DFT results

Formula	Symmetry	Case	Method	Remark	Net p spin on the atom (in its PAW sphere) [electrons]
wurtzite aluminum nitride	P63mc	W_Al defect, charge +1, spin 1, about C3v symmetry, nucleus: N with 3 Al at 1.90 to 1.92 Å and 1 W at 1.97 Å, 1.97 Å from the atom with the most spin, mean of 3 alike	HSE	-	0.021
monoclinic zirconia	-	(Sc_Zr–Ge_Zr) defect complex, charge 0, spin 1/2, about C1 symmetry, nucleus: O with 3 Zr at 2.11 to 2.17 Å and 1 O at 2.16 Å, 2.16 Å from the atom with the most spin	HSE	a lower, rearranged state exists	0.364
cubic yttrium oxide	-	(O_i–O_i) defect complex, charge -1, spin 1/2, about C1 symmetry, nucleus: O with 4 Y at 2.22 to 2.29 Å, 2.78 Å from the atom with the most spin	HSE	this charge is never the stable one	0.024
alpha-alumina	-	(Cu_i–N_O) defect complex, charge +1, spin 1/2, about C1 symmetry, nucleus: O with 4 Al at 1.89 to 2.12 Å and 1 Cu at 2.04 Å, 2.04 Å from the atom with the most spin	HSE	-	0.029
HfZrO4	Pc	Sr on Hf's site next to a vacancy of O, polar orthorhombic phase, Hf and Zr in alternate (001) planes, charge -1, spin 1/2, on the O site with 2 Hf and 1 Zr at a mean 2.11 Å, about C1 symmetry, nucleus: O with 2 Hf at 2.04 to 2.26 Å and 2 Zr at 2.15 to 2.27 Å, 5.48 Å from the atom with the most spin	HSE	-	0.006
monoclinic HfO2	P21/c	Se on O's site, charge +1, spin 1/2, on the O site with 3 Hf at a mean 2.08 Å, about C1 symmetry, nucleus: O with 3 Hf at 2.05 to 2.25 Å, 2.44 Å from the atom with the most spin	HSE	this charge is never the stable one	0.180
wurtzite gallium nitride	-	Pt_Ga defect, charge +1, spin 1, about Cs symmetry, nucleus: N with 3 Ga at 1.94 to 1.99 Å and 1 Pt at 2.03 Å, 2.03 Å from the atom with the most spin, mean of 2 alike	HSE	the ground state is unsure	0.161
alpha-quartz germanium dioxide	-	(Al_Ge–Al_Ge) defect complex, charge -1, spin 1/2, about C1 symmetry, nucleus: O with 1 Ge at 1.71 Å and 1 Al at 1.73 Å, 2.73 Å from the atom with the most spin	HSE	-	0.041
h-boron nitride	P63/mmc	(C_B–Be_B) defect complex, at the measured lattice, charge -1, spin 1/2, about Cs symmetry, nucleus: N with 1 C at 1.40 Å and 2 B at 1.44 to 1.46 Å, 1.4 Å from the atom with the most spin	HSE	-	-0.011
beta-Si3N4	P63/m	vanadium (V, which isn't a vacancy) on Si's site, charge -1, spin 1, about Cs symmetry, nucleus: N with 2 Si at 1.68 Å and 1 V at 1.88 Å, 1.88 Å from the atom with the most spin	HSE	-	-0.014
HfSiO4	I41/amd	Co on Hf's site, charge -3, spin 1, about C2v symmetry, nucleus: O with 1 Si at 1.60 Å, 1 Hf at 2.00 Å and 1 Co at 2.25 Å, 2.25 Å from the atom with the most spin, mean of 2 alike	HSE	-	0.009
wurtzite zinc oxide	-	Te_O defect, charge +1, spin 1/2, about C1 symmetry, nucleus: O with 4 Zn at 1.95 to 2.01 Å, 3.18 Å from the atom with the most spin	HSE	-	0.074
rutile (titanium dioxide)	-	Fe_Ti defect, charge -1, spin 5/2, about D2h symmetry, nucleus: O with 2 Ti at 1.90 to 1.91 Å and 1 Fe at 2.02 Å, 2.02 Å from the atom with the most spin, mean of 2 alike	HSE	-	0.055